(010) ordered GeS0.5Te0.5 surface (space group P2_1/m, no. 11), slab thickness = 6.0 Å; LDA; electron affinity: 4.24 eV
(010) Br4I2Rb2Ti surface (space group C2/m, no. 12), slab thickness = 7.5 Å; r²SCAN; electron affinity: 4.83 eV
(010) Bi2FInO4 surface (space group C2/m, no. 12), slab thickness = 3.4 Å; r²SCAN; electron affinity: 2.90 eV
I2OTa (space group C2/m, no. 12), 2D sheet, 1 monolayer; mTASK; electron affinity: 3.56 eV
(001) Lu2O5Ti surface (space group Cmcm, no. 63), slab thickness = 15.4 Å; r²SCAN+D3(BJ)-ATM; electron affinity: 1.13 eV
(100) AgBO4Zn2 surface (space group I-42m, no. 121), slab thickness = 4.7 Å; GGA-PBEsol; electron affinity: 5.24 eV
(010) ordered Ga0.4Al0.6As surface (space group Cm, no. 8), slab thickness = 6.0 Å; HSE03; electron affinity: 4.83 eV
(11-20) AsOYZn surface (space group R-3m, no. 166), slab thickness = 3.9 Å; GGA-PBEsol; electron affinity: 3.21 eV
(11-20) AlN2Ta surface (space group P3m1, no. 156), slab thickness = 6.2 Å; GGA-PBEsol; electron affinity: 3.37 eV
ordered In0.75Ga0.25Se0.75S0.25, neutral Vac_Se (site 3 of 3) in a sheet, 32-atom supercell; TM (remark: doubtful); electron affinity: 4.30 eV
(10-10) KRhSe2 surface (space group P-3m1, no. 164), slab thickness = 9.9 Å; LAK; electron affinity: 3.57 eV
(010) Ag2GeK2Se4 surface (space group Fddd, no. 70), slab thickness = 13.7 Å; HSE; electron affinity: 3.45 eV